Simulation summary

compound, space group, case, functional, remark, result
GaPt6Ge, I-42m, "(001)-plane biaxial strain: +1.6%, cell clamped out of plane", r2SCAN, -, average DOS within approximately ±0.2 eV of the Fermi level 0.541 states/eV per atom; E_strained − E_unstrained 10.80 meV atom⁻¹; mean in-plane stress σ∥ (positive = tensile) 6.791 GPa
RhC6N6H3, P-31m, -1.2% biaxial strain in the (0001) plane, HSE06, -, atomic volume 13.7 Å³ per atom
Ni9Fe2Si, P4/mmm, -, BEEF-vdW, -, atomic volume 11.2 Å³ per atom
NbMo2VO8, P2/m, biaxially strained by -0.5% in the (100) plane, r2SCAN, -, atomic volume 10.8 Å³ per atom
C10H8Br2F2N2Pd, P-1, at 1 GPa, rVV10, doubtful, orientationally averaged effective hole mass (harmonic average) 2.455 m_0
In3NaAs2S2, P-4m2, -, BEEF-vdW, doubtful: the result may have an error that comes from the set-up or the analysis, GH 17.23 GPa; isotropic Young's modulus in the Voigt–Reuss–Hill (VRH) scheme 45.00 GPa; elastic stiffness c11 75.00 GPa; elastic stiffness c12 14.66 GPa; elastic stiffness c13 29.47 GPa; elastic stiffness c33 52.00 GPa
Pd3ZnO6, Cmmm, "-1.5% uniaxial strain along [010], other dimensions held", PBEsol, -, median ħω of optical transitions 2.427 eV; E_strained − E_unstrained 2.999 meV atom⁻¹; longitudinal stress in uniaxial tension (+) or compression (−) -5.439 GPa
Al3Zr2Hf2, P6/mmm, biaxially strained by +2% in the (0001) plane, LAK, -, average DOS within approximately ±0.2 eV of the Fermi level 0.392 states/eV per atom